Simulation summary

Calculations on 4H-SiC (P63mc) with Ga on 2.08% of the Si sites (1.0×10²¹ cm⁻³) (periodic array of neutral dopants, site beside 4 C (hexagonal), at the undoped r2SCAN lattice, site symmetry 3m, no spin-orbit coupling) with HSE06 on r²SCAN geometries (remark: not checked against measurements) yield a theoretical band gap of the pristine host of 3.136 eV. With r²SCAN, we obtain for a Ga atom (bonded to 4 O; 2.84 Å from the defect) at interstitial H (charge +1; as a hydroxyl; nearest metals Ga at 2.4 Å, Ga at 2.5 Å, In at 2.7 Å, Ga at 2.8 Å and In at 3.5 Å) in low-density amorphous structure of InGaZnO₄ at 5.53 grams per cubic centimetre (remark: such values missed their lab check; a learned potential made the glass) a NQCC C_Q for Ga-71 of -18.0 MHz and a quadrupolar asymmetry parameter ηQ of 0.60. With HSE06 on r²SCAN geometries, we obtain for an In atom (neighbours O at 2.06, 2.16, 2.17, 2.26, 2.32 and 2.55 Å; nearest metal Zn at 3.23 Å; 5.55 Å from the defect) at an O vacancy (charge +1; the missing O was bonded to 1 In, 1 Ga and 1 Zn; nearest metals In at 2.1 Å, Zn at 2.2 Å, Ga at 2.5 Å, Zn at 3.4 Å and Zn at 3.5 Å) in a-In–Ga–Zn–O with cation ratio In:Ga:Zn = 2:1:2 (remark: a learned potential made the glass; it may ionize in a larger cell; this form is never the stable one in HSE06) a s-orbital spin population in the atom's PAW sphere of 0.004 electrons, a p-projected spin density integrated over the atomic PAW sphere of 0.001 electrons and a d spin density integrated over the atom's PAW sphere of 0.001 electrons. With HSE06-D3(BJ)//r²SCAN+rVV10, we obtain for the reaction C3H9OSi* + H2O → C3H10OSi + OH* at a full inhibitor layer of methoxytrimethylsilane (bound by SiMe3(OMe) + H* → SiC3H9* + CH4O; 2.5 per nm²) on amorphous HfO₂ surface with an OH density of 6.7 nm⁻² (supercell area of 1.19 nm²) (remark: r2SCAN+rVV10 missed its lab check on layers' densities and losses; one patch of a glass that a learned potential made) a surface reaction barrier starting from the adsorbed state of 1.08 eV, an apparent barrier (transition state vs. separated reactants) of 0.20 eV, an adsorbed-product state energy with respect to the isolated reactants of -0.12 eV, an overall energy change of reaction from isolated reactants to isolated products of 0.62 eV and an energy of desorption of the volatile product of 0.74 eV. With ωB97M-V//ωB97X-D3(BJ), we obtain for the gas-phase dissociative electron attachment e⁻ + SiMeCl → SiCl + CH3⁻ (remark: not checked against measurements) a thermodynamic threshold (T = 0 K) of 3.15 eV. With rev-vdW-DF2//r²SCAN+rVV10, we obtain for HI adsorbed at the hydroxylated (001) surface of anatase TiO₂, with a terminal OH density of 4.7 nm⁻² (0.78 intact molecules per nm²) (remark: not checked against measurements; the real surface's reconstruction is left out; at best metastable, as a reacted form is lower in r2SCAN+rVV10) an energy of adsorption, negative when adsorption is favorable of -0.34 eV. Calculations on the gas-phase reaction AlMe2(SH) → AlMe2 + SH with r²SCAN-D4//PBE0-D3(BJ) (remark: not checked against measurements) yield a DH_298 (bond dissociation enthalpy) of 398.8 kJ/mol. Calculations on a free pair of neutral lutetium and gold atoms (for the lowest-energy unrestricted determinant found) with scalar-relativistic r²SCAN yield a net number of unpaired electrons at 0.45 Å of 2, a net number of unpaired electrons at 0.5 Å of 0.00, a net number of unpaired electrons at 0.7 Å of 2, a net number of unpaired electrons at 0.8 Å of 2, a net number of unpaired electrons at 0.9 Å of 2 and a net number of unpaired electrons at 1 Å of 2.